DFT-r2SCAN run on RhIr3S6 in R3, temperature: 300 finished: phonon thermal conductivity κph in the direction where it is highest, from the Boltzmann equation with r2SCAN at 300 K = 25.98 W/m·K, Tr(κL)/3 of the isotopically pure material at 300 K (BTE, r2SCAN functional) = 25.11 W/m·K, 4-phonon to total scattering rate ratio for heat-carrying modes (phonon BTE, r2SCAN, 300 K) = 2.4 %, phonon MFP at 50% of cumulative κL at 300 K from the Boltzmann transport equation with r2SCAN = 155.5 nm, r2SCAN phonon thermal conductivity in the a direction at 300 K from Boltzmann transport theory = 24.13 W/m·K, component of the lattice thermal conductivity tensor along b at 300 K (DFT-r2SCAN, BTE) = 24.13 W/m·K
r2SCAN+rVV10 run on In₇As₅S₃ in Cm finished: phonon thermal conductivity κph in the direction where it is highest, from the Boltzmann equation with r2SCAN at 300 K = 5.47 W/m·K, κ_lat of a polycrystal with 50 nm grains normalised to the single-crystal value (vdW-corrected r2SCAN, T = 300 K) = 40 %
DFT-r2SCAN run on SnRa₂ in Fm3̄m, temperature: 300 finished: phonon thermal conductivity κph in the direction where it is highest, from the Boltzmann equation with r2SCAN at 300 K = 1.93 W/m·K, Tr(κL)/3 of the isotopically pure material at 300 K (BTE, r2SCAN functional) = 1.94 W/m·K, 4-phonon to total scattering rate ratio for heat-carrying modes (phonon BTE, r2SCAN, 300 K) = 8.4 %, phonon MFP at 50% of cumulative κL at 300 K from the Boltzmann transport equation with r2SCAN = 38.9 nm, r2SCAN phonon thermal conductivity in the a direction at 300 K from Boltzmann transport theory = 1.93 W/m·K, component of the lattice thermal conductivity tensor along b at 300 K (DFT-r2SCAN, BTE) = 1.93 W/m·K
DFT-r2SCAN run on MgSi9C9 in P3m1, temperature: 300 finished: phonon thermal conductivity κph in the direction where it is highest, from the Boltzmann equation with r2SCAN at 300 K = 130.78 W/m·K, Tr(κL)/3 of the isotopically pure material at 300 K (BTE, r2SCAN functional) = 119.99 W/m·K, 4-phonon to total scattering rate ratio for heat-carrying modes (phonon BTE, r2SCAN, 300 K) = 4.2 %, phonon MFP at 50% of cumulative κL at 300 K from the Boltzmann transport equation with r2SCAN = 87.5 nm, r2SCAN phonon thermal conductivity in the a direction at 300 K from Boltzmann transport theory = 130.78 W/m·K, component of the lattice thermal conductivity tensor along b at 300 K (DFT-r2SCAN, BTE) = 130.78 W/m·K
r2SCAN+rVV10 run on ZnSb₂ in Pna2₁ finished: phonon thermal conductivity κph in the direction where it is highest, from the Boltzmann equation with r2SCAN at 300 K = 7.66 W/m·K
r2SCAN+rVV10 run on ScBr3 in R-3 finished: phonon thermal conductivity κph in the direction where it is highest, from the Boltzmann equation with r2SCAN at 300 K = 2.35 W/m·K
DFT-r2SCAN run on VCuLi₂Se₄ in P4̄2m, temperature: 300 finished: phonon thermal conductivity κph in the direction where it is highest, from the Boltzmann equation with r2SCAN at 300 K = 6.94 W/m·K, Tr(κL)/3 of the isotopically pure material at 300 K (BTE, r2SCAN functional) = 3.70 W/m·K, 4-phonon to total scattering rate ratio for heat-carrying modes (phonon BTE, r2SCAN, 300 K) = 32.9 %, phonon MFP at 50% of cumulative κL at 300 K from the Boltzmann transport equation with r2SCAN = 54.0 nm, r2SCAN phonon thermal conductivity in the a direction at 300 K from Boltzmann transport theory = 1.98 W/m·K, component of the lattice thermal conductivity tensor along b at 300 K (DFT-r2SCAN, BTE) = 1.98 W/m·K
DFT-r2SCAN run on phenakite (beryllium silicate), temperature: 300 finished: phonon thermal conductivity κph in the direction where it is highest, from the Boltzmann equation with r2SCAN at 300 K = 80.79 W/m·K, Tr(κL)/3 of the isotopically pure material at 300 K (BTE, r2SCAN functional) = 61.31 W/m·K, 4-phonon to total scattering rate ratio for heat-carrying modes (phonon BTE, r2SCAN, 300 K) = 2.9 %, phonon MFP at 50% of cumulative κL at 300 K from the Boltzmann transport equation with r2SCAN = 168.2 nm, r2SCAN phonon thermal conductivity in the a direction at 300 K from Boltzmann transport theory = 50.81 W/m·K, component of the lattice thermal conductivity tensor along b at 300 K (DFT-r2SCAN, BTE) = 50.81 W/m·K
DFT-r2SCAN run on Be₃SiAs₂Se₂ in Pmc2₁ finished: phonon thermal conductivity κph in the direction where it is highest, from the Boltzmann equation with r2SCAN at 300 K = 78.16 W/m·K
r2SCAN+rVV10 run on magnesium tin nitride in Pmc2₁ finished: phonon thermal conductivity κph in the direction where it is highest, from the Boltzmann equation with r2SCAN at 300 K = 87.32 W/m·K, κL enhancement of the isotopically pure crystal over natural abundance at 300 K in r2SCAN with van der Waals interactions = 15.5 %
r2SCAN+rVV10 run on Ta₂SiTe₄ in P2₁/c, temperature: 300 finished: phonon thermal conductivity κph in the direction where it is highest, from the Boltzmann equation with r2SCAN at 300 K = 18.37 W/m·K, Tr(κL)/3 of the isotopically pure material at 300 K (BTE, r2SCAN functional) = 12.51 W/m·K, 4-phonon to total scattering rate ratio for heat-carrying modes (phonon BTE, r2SCAN, 300 K) = 2.6 %, phonon MFP at 50% of cumulative κL at 300 K from the Boltzmann transport equation with r2SCAN = 80.1 nm, r2SCAN phonon thermal conductivity in the a direction at 300 K from Boltzmann transport theory = 2.63 W/m·K, component of the lattice thermal conductivity tensor along b at 300 K (DFT-r2SCAN, BTE) = 16.85 W/m·K
DFT-r2SCAN run on cesium iodate in R3m, temperature: 300 finished: phonon thermal conductivity κph in the direction where it is highest, from the Boltzmann equation with r2SCAN at 300 K = 1.10 W/m·K, Tr(κL)/3 of the isotopically pure material at 300 K (BTE, r2SCAN functional) = 1.08 W/m·K, 4-phonon to total scattering rate ratio for heat-carrying modes (phonon BTE, r2SCAN, 300 K) = 19.0 %, phonon MFP at 50% of cumulative κL at 300 K from the Boltzmann transport equation with r2SCAN = 7.9 nm, r2SCAN phonon thermal conductivity in the a direction at 300 K from Boltzmann transport theory = 1.10 W/m·K, component of the lattice thermal conductivity tensor along b at 300 K (DFT-r2SCAN, BTE) = 1.10 W/m·K
DFT-r2SCAN run on ZrOS in P213, temperature: 300 finished: phonon thermal conductivity κph in the direction where it is highest, from the Boltzmann equation with r2SCAN at 300 K = 9.27 W/m·K, Tr(κL)/3 of the isotopically pure material at 300 K (BTE, r2SCAN functional) = 9.52 W/m·K, 4-phonon to total scattering rate ratio for heat-carrying modes (phonon BTE, r2SCAN, 300 K) = 2.8 %, phonon MFP at 50% of cumulative κL at 300 K from the Boltzmann transport equation with r2SCAN = 35.9 nm, r2SCAN phonon thermal conductivity in the a direction at 300 K from Boltzmann transport theory = 9.27 W/m·K, component of the lattice thermal conductivity tensor along b at 300 K (DFT-r2SCAN, BTE) = 9.27 W/m·K
DFT-r2SCAN run on Be₃SiAs₂Te₂ in P4̄m2, temperature: 300 finished: phonon thermal conductivity κph in the direction where it is highest, from the Boltzmann equation with r2SCAN at 300 K = 76.35 W/m·K, Tr(κL)/3 of the isotopically pure material at 300 K (BTE, r2SCAN functional) = 87.51 W/m·K, 4-phonon to total scattering rate ratio for heat-carrying modes (phonon BTE, r2SCAN, 300 K) = 11.7 %, phonon MFP at 50% of cumulative κL at 300 K from the Boltzmann transport equation with r2SCAN = 198.7 nm, r2SCAN phonon thermal conductivity in the a direction at 300 K from Boltzmann transport theory = 76.35 W/m·K, component of the lattice thermal conductivity tensor along b at 300 K (DFT-r2SCAN, BTE) = 76.35 W/m·K
DFT-r2SCAN run on MgW6O12 in R-3, temperature: 300 finished: phonon thermal conductivity κph in the direction where it is highest, from the Boltzmann equation with r2SCAN at 300 K = 14.11 W/m·K, Tr(κL)/3 of the isotopically pure material at 300 K (BTE, r2SCAN functional) = 13.79 W/m·K, 4-phonon to total scattering rate ratio for heat-carrying modes (phonon BTE, r2SCAN, 300 K) = 2.1 %, phonon MFP at 50% of cumulative κL at 300 K from the Boltzmann transport equation with r2SCAN = 163.2 nm, r2SCAN phonon thermal conductivity in the a direction at 300 K from Boltzmann transport theory = 14.11 W/m·K, component of the lattice thermal conductivity tensor along b at 300 K (DFT-r2SCAN, BTE) = 14.11 W/m·K
DFT-r2SCAN run on magnesium orthosilicate in P3̄m1 finished: phonon thermal conductivity κph in the direction where it is highest, from the Boltzmann equation with r2SCAN at 300 K = 14.95 W/m·K, r2SCAN-calculated κph/CLTE at T = 300 K = 0.97 MW/m
r2SCAN+rVV10 run on molybdenum dioxide in P6₃/mmc, temperature: 300 finished: phonon thermal conductivity κph in the direction where it is highest, from the Boltzmann equation with r2SCAN at 300 K = 204.97 W/m·K, Tr(κL)/3 of the isotopically pure material at 300 K (BTE, r2SCAN functional) = 163.83 W/m·K, 4-phonon to total scattering rate ratio for heat-carrying modes (phonon BTE, r2SCAN, 300 K) = 1.0 %, phonon MFP at 50% of cumulative κL at 300 K from the Boltzmann transport equation with r2SCAN = 152.6 nm, r2SCAN phonon thermal conductivity in the a direction at 300 K from Boltzmann transport theory = 204.97 W/m·K, component of the lattice thermal conductivity tensor along b at 300 K (DFT-r2SCAN, BTE) = 204.97 W/m·K
DFT-r2SCAN run on WAl₄Sc₂O₁₂ in R3̄, temperature: 300 finished: phonon thermal conductivity κph in the direction where it is highest, from the Boltzmann equation with r2SCAN at 300 K = 10.97 W/m·K, Tr(κL)/3 of the isotopically pure material at 300 K (BTE, r2SCAN functional) = 10.70 W/m·K, 4-phonon to total scattering rate ratio for heat-carrying modes (phonon BTE, r2SCAN, 300 K) = 2.2 %, phonon MFP at 50% of cumulative κL at 300 K from the Boltzmann transport equation with r2SCAN = 74.5 nm, r2SCAN phonon thermal conductivity in the a direction at 300 K from Boltzmann transport theory = 10.52 W/m·K, component of the lattice thermal conductivity tensor along b at 300 K (DFT-r2SCAN, BTE) = 10.52 W/m·K
DFT-r2SCAN run on NaCl-type radium sulfide, temperature: 300 finished: phonon thermal conductivity κph in the direction where it is highest, from the Boltzmann equation with r2SCAN at 300 K = 6.53 W/m·K, Tr(κL)/3 of the isotopically pure material at 300 K (BTE, r2SCAN functional) = 6.53 W/m·K, 4-phonon to total scattering rate ratio for heat-carrying modes (phonon BTE, r2SCAN, 300 K) = 19.6 %, phonon MFP at 50% of cumulative κL at 300 K from the Boltzmann transport equation with r2SCAN = 148.3 nm, r2SCAN phonon thermal conductivity in the a direction at 300 K from Boltzmann transport theory = 6.53 W/m·K, component of the lattice thermal conductivity tensor along b at 300 K (DFT-r2SCAN, BTE) = 6.53 W/m·K
r2SCAN+rVV10 run on CrGeS₃ in R3̄, temperature: 300 (remark: without scattering by spins) finished: phonon thermal conductivity κph in the direction where it is highest, from the Boltzmann equation with r2SCAN at 300 K = 29.09 W/m·K, Tr(κL)/3 of the isotopically pure material at 300 K (BTE, r2SCAN functional) = 21.22 W/m·K, r2SCAN phonon thermal conductivity in the a direction at 300 K from Boltzmann transport theory = 29.09 W/m·K, component of the lattice thermal conductivity tensor along b at 300 K (DFT-r2SCAN, BTE) = 29.09 W/m·K, κph ∥ c (300 K, BTE, r2SCAN) = 3.13 W/m·K